First-principles data

Compound  Symmetry  Functional  Result
Y2VB6 (yttrium vanadium boride)  P6/mmm, No. 191  DFT (r2SCAN)  mean Bader basin volume (Y) 12.5 Å³; mean Bader basin volume (V) 10.6 Å³; mean Bader basin volume (B) 10.1 Å³
C17H14ClN3O4S  P-1  r2SCAN+rVV10  mean Bader basin volume (C) 9.4 Å³; mean Bader basin volume (H) 6.3 Å³; mean Bader basin volume (O) 16.1 Å³; mean Bader basin volume (N) 12.2 Å³; mean Bader basin volume (S) 22.7 Å³; mean Bader basin volume (Cl) 30.0 Å³